First-principles data

Formula, Space group, System, Functional, Result
SrPbTi2O6, I4mm, +0.75% uniaxial strain along [100], PET-MAD-S 1.6+D3(BJ) (machine-learned potential), E(ε) − E(0) 0.544 meV/atom; applied uniaxial stress (σ > 0 for tension) 1.894 GPa
Si6Ge3CSn2, "Cm, #8", "(001) plane strained biaxially by -2.25%, remaining dimensions unchanged", GFN1-xTB (tight binding), E(ε) − E(0) 11.54 meV/atom; mean in-plane stress σ_∥ (positive = tensile) -3.823 GPa
Se, "P3121, #152", "(0001) plane strained biaxially by -2.25%, remaining dimensions unchanged", PBE+D3(BJ), E(ε) − E(0) 3.903 meV/atom; mean in-plane stress σ_∥ (positive = tensile) -1.232 GPa
AlB3N2P2, -, "sheet, -1.5% biaxial strain in its plane", GFN1-xTB (tight binding), E(ε) − E(0) 5.270 meV/atom; average in-plane stress (tensile positive) -2.851 N/m
CaTaO3, "Pm-3m, #221", uniaxial [110] strain of -1.5%, SevenNet-l3i5 (machine-learned potential), E(ε) − E(0) 0.724 meV/atom; applied uniaxial stress (σ > 0 for tension) -1.190 GPa
Ti3SiO8, C2/m, "+1.6% biaxial strain in the (001) plane, other dimensions held", rigid-ion Morse (force field), E(ε) − E(0) 9.046 meV/atom; mean in-plane stress σ_∥ (positive = tensile) 8.799 GPa
GaSe, -, "sheet, -1.2% biaxial strain in its plane", DFT (r2SCAN), E(ε) − E(0) 3.187 meV/atom; average in-plane stress (tensile positive) -1.297 N/m
zinc blende Si0.5Ge0.5, "F-43m, #216", "biaxial ε_∥ = -0.75%, (001) plane", PET-OMAD-S (machine-learned potential), E(ε) − E(0) 0.972 meV/atom; mean in-plane stress σ_∥ (positive = tensile) -0.979 GPa